DFT results

PBEsol gives Na3VO4 (I-42m) a unit-cell edge length a of 4.999 Å, a c of 9.506 Å, a theoretical density of 2.571 g/cc, an average nearest-neighbour interatomic distance of 1.938 Å, a d$_{min}$(V–first shell) of 1.722 Å and a maximum first-shell bond length around vanadium of 1.722 Å. In experiments on Na3VO4 (cubic), the density is 2.722 g/cm³.
LDA gives LaZn (Pm$\bar{3}$m) a K$_{0}$ of 59 GPa.
PBE gives CdMgSSe (P3m1) ((11$\bar{2}$0) in-plane biaxial strain of +0.5%) a calculated E$_{g}$ of 1.26 eV.
PBEsol gives Ge3HfO8 (Immm) (+1.5% uniaxial strain along [010], other dimensions held) an average electron effective mass of 0.26 m0.
HSEsol predicts that InGa$_{3}$Se$_{2}$S$_{2}$ (P3m1) ((0001) in-plane biaxial strain of +3.6%) has a calculated direct gap E$_{g}$,dir of 0.940 eV.
PBE predicts that CdCo2O3 (I-4m2) (remark: not the ground state) has a spin polarization near the Fermi level of -83.19 % and a maximum spin magnetic moment on a single atom of 2.526 μB.
GLLB-SC gives a two-dimensional crystal of ordered W$_{0.5}$Mo$_{0.5}$S$_{2}$ (ε$_{biax}$ = +0.5% in plane) an average electron effective mass of 0.36 m0.
PET-MAD-S 1.6 (machine-learned potential) predicts that In$_{2}$Al$_{4}$NAs$_{5}$ (P3m1) has a cell volume per atom of 22.4 Å^3/atom.
LDA gives InTe (P6$_{3}$/mmc) (constrained to the InSe lattice) (remark: doubtful) a Hill shear modulus of 21.80 GPa, a VRH-averaged elastic modulus E of 59.16 GPa, an elastic tensor component C$_{11}$ of 94.06 GPa, an elastic tensor component C$_{12}$ of 50.87 GPa, an elastic tensor component C$_{13}$ of 50.07 GPa and an elastic tensor component C$_{33}$ of 138.1 GPa.
HSE06@PBE gives Ga$_{2}$AlPSb$_{2}$ (Imm2) a calculated direct gap E$_{g}$,dir of 0.718 eV.
PBE predicts that HfTi2Nb3N6 (C2/m) has an electronic density of states near the Fermi level (within about 0.4 eV) of 0.417 states/eV per atom.
SCAN gives KMoS$_{2}$ (P$\bar{1}$) an average electron effective mass of 0.59 m0.
PBEsol predicts that ordered InP$_{0.4}$As$_{0.6}$ (R3m) ((11$\bar{2}$0) in-plane biaxial strain of -1.5%) has a strain perpendicular to the (11$\bar{2}$0) plane of 1.149 %.
LDA predicts that AlB$_{3}$N$_{3}$P (Cm) has an E$_{form}$ of -0.86 eV atom⁻¹.
PBEsol predicts that Ge$_{2}$BiSbTe$_{5}$ (Cm) ((001) in-plane biaxial strain of +1.6%) has a maximum first-shell bond length around tellurium of 3.252 Å and a strain perpendicular to the (001) plane of -0.746 %.
r2SCAN predicts that KAu$_{3}$S$_{2}$ (C2/m) (+0.75% strain applied along the [001] axis) has a unit-cell edge length a of 18.01 Å, a cell length b of 4.417 Å, a c of 8.784 Å, a theoretical density of 7.298 g/cc, an average nearest-neighbour interatomic distance of 2.469 Å and a d$_{min}$(S–first shell) of 2.307 Å.
GLLB-SC gives WMoTeSe$_{3}$ (P1) a hole conductivity effective mass (directional harmonic mean) of 1.113 m0.
LDA gives Ga4TeSeS2 (P3m1) an elastic tensor component C$_{33}$ of 43.27 GPa, an elastic tensor component C$_{44}$ of 16.11 GPa and a Poisson's ratio (Voigt–Reuss–Hill average) of 0.236.
PBEsol gives Ti$_{2}$VCN$_{2}$ (C2/m) ((100) in-plane biaxial strain of -0.5%) a unit-cell edge length a of 5.144 Å, a cell length b of 8.824 Å, a c of 5.112 Å, a theoretical density of 5.660 g/cc, an average nearest-neighbour interatomic distance of 2.056 Å and a d$_{min}$(Ti–first shell) of 2.077 Å.
PBEsol gives Ga$_{2}$BSb$_{3}$ (P3m1) an elastic tensor component C$_{33}$ of 141.8 GPa, an elastic tensor component C$_{44}$ of 34.09 GPa, a Poisson's ratio (Voigt–Reuss–Hill average) of 0.253, an empirical-model Hv of 5.654 GPa, a polycrystalline P-wave velocity of 4.438 km s⁻¹ and a polycrystalline transverse sound velocity of 2.553 km s⁻¹.
rSCAN predicts that NbCo (Pm$\bar{3}$m) (+1% strain applied along the [111] axis) has a total magnetic moment per atom of 0.00 μB per atom.
SevenNet-0 (machine-learned potential) predicts that ordered SnS$_{1.25}$Se$_{0.75}$ (Cm) ((001) in-plane biaxial strain of -0.8%) has a cell volume per atom of 25.6 Å^3/atom.
MACE-MPA-0 (machine-learned potential) gives ordered In$_{0.25}$Ga$_{0.75}$As (R3m) an E$_{form}$ of -0.30 eV atom⁻¹.
PBE+D3(BJ) gives NaLiBa$_{2}$P$_{2}$ (P$\bar{6}$2m) an average electron effective mass of 0.31 m0.
HSEsol predicts that a two-dimensional crystal of InS (constrained to the InSe lattice) has a calculated direct gap E$_{g}$,dir of 2.183 eV.
PBEsol gives MnPd$_{2}$As (Fm$\bar{3}$m) a theoretical density of 9.627 g/cc, an average nearest-neighbour interatomic distance of 2.678 Å, a unit-cell edge length a of 6.184 Å and an average distance from the As site to its 8 nearest neighbors of 2.678 Å.
PET-MAD-S 1.6 (machine-learned potential) predicts that VNbCSi (R3m) has a K$_{0}$ of 194 GPa.
PBEsol gives LuGaO3 (P63/mmc) (-2.4% uniaxial strain along [1-100]) a wavenumber of the lowest-lying optical phonon at the Brillouin zone centre (negative if imaginary) of 71.72 cm^-1.
PBE predicts that ZnGeAs$_{2}$ (P$\bar{4}$m2) has an E$_{form}$ of -0.14 eV atom⁻¹. In the lab, ZnGeAs2 (I-42d) shows a formation enthalpy of -0.19 eV/atom.
TPSS predicts that Pb2BiTaO6 (Pmm2) has a hole conductivity effective mass (directional harmonic mean) of 1.383 m0.
PBE gives NbSiC2 (P63mc) an electronic density of states near the Fermi level (within about 0.2 eV) of 0.420 states/eV per atom.
RPBE gives Cs$_{2}$BaTiS$_{4}$ (P$\bar{3}$m1) a total magnetic moment per atom of 0.08 μB per atom.